{"compound": "RbKBr2", "space_group": "R-3m", "method": "DFT (r2SCAN)", "lowest zone-centre optic mode frequency (negative when imaginary) [cm-1]": 69.66, "relative permittivity ε_r (electronic contribution, averaged over directions)": 2.428, "n_avg (long-wavelength limit, mean over directions)": 1.558, "double refraction (n_e − n_o)": 0.002}
{"compound": "tetragonal beryllium silver lead sulfide (BeAg2PbS4)", "space_group": "I-4", "method": "rSCAN", "calculated lowest direct band-gap energy E_dir [eV]": 0.426}